First-principles data

Task: estimate the DD-PBE0 on HSE06 geometries result for Tc on Zn's site in wurtzite ZnO (P63mc) (charge +2, spin 1/2, about Cs symmetry) (remark: the ground state is unsure).
Answer: net spin on all the O atoms 0.17 electrons, net spin on all the Tc atoms 0.81 electrons and net spin on all the Zn atoms 0.02 electrons

Q: What does PBEsol on HSE06 geometries give for a Zn-on-Ti substitution in anatase TiO₂ (I4₁/amd) (q = -1, S = 1/2, approximately C_2v symmetry) (remark: this charge is never the stable one)?
A: The net spin on all the O atoms is 1.05 electrons, the net spin on all the Ti atoms is -0.06 electrons and the net spin on all the Zn atoms is 0.00 electrons.

Q: What does PBEsol on HSE06 geometries give for a Ta-on-Zr substitution neighboring an Y-on-Zr substitution in m-ZrO₂ (charge state -1, total spin 1/2, approximate point group C1)?
A: The net spin on all the O atoms is 0.28 electrons, the net spin on all the Ta atoms is 0.47 electrons, the net spin on all the Y atoms is 0.00 electrons and the net spin on all the Zr atoms is 0.25 electrons.

Q: What does DD-PBE0 on HSE06 geometries give for a Re-on-Si substitution in alpha-quartz SiO₂ (charge state +2, total spin 1/2, approximate point group C2)?
A: The net spin on all the O atoms is 0.31 electrons, the net spin on all the Re atoms is 0.68 electrons and the net spin on all the Si atoms is 0.01 electrons.